Computed values

SnCdAgCuS2Te2 (space group C2, No. 5)
functional: rev-vdW-DF2
Hill shear modulus: 14.26 GPa
Hill-averaged Young's modulus: 38.82 GPa
ν_VRH: 0.361
longitudinal sound speed in the polycrystalline material: 3.501 km/s
polycrystalline shear wave velocity: 1.632 km/s
ΘD (elastic): 180.2 K

Zr4Sn3HfN2 (space group Fmmm, No. 69)
functional: mBEEF
DOS near EF (about ±0.2 eV): 0.661 states/eV per atom

SnAg4Au (space group C2/m, No. 12)
functional: LDA
remark: doubtful: it includes the strain energy of another functional's geometry
formation enthalpy: -0.02 eV/atom

2H-CuYO2, (0001) plane strained biaxially by +0.5%
functional: BLYP
volume: 16.3 Å^3/atom

VSiC2 (space group R3m, No. 160)
functional: HSE06
remark: doubtful: it includes the strain energy of another functional's geometry
formation enthalpy: 0.03 eV/atom

Ag2MgSiSe4 (space group I-42m, No. 121)
functional: PET-MAD-S 1.6 (machine-learned potential)
volume: 25.1 Å^3/atom

Ba4As2HBr (space group R-3m, No. 166), (0001) plane strained biaxially by +3%
functional: r²SCAN
volume: 35.5 Å^3/atom

Al2GaScN4 (space group P2/m, No. 10)
functional: MACE-MPA-0+D3(BJ) (machine-learned potential)
remark: without LO-TO splitting
top zone-centre optical mode: 691 cm^-1

Ga2NiRhSr (space group I-4m2, No. 119)
functional: PET-OMat-S (machine-learned potential)
remark: without LO-TO splitting
top zone-centre optical mode: 248 cm^-1

MgCdZn2S4 (space group R3m), -2.4% uniaxial strain along [11-20]
functional: SevenNet-l3i5 (machine-learned potential)
volume: 22.2 Å^3/atom

Mo3ReSe8 (space group P-6m2, No. 187)
functional: r²SCAN+D3(BJ)
frequency of the lowest Γ-point optical mode (negative values denote imaginary frequencies): 17.53 cm^-1

InAl3O6 (space group R-3)
functional: LDA
volume: 9.8 Å^3/atom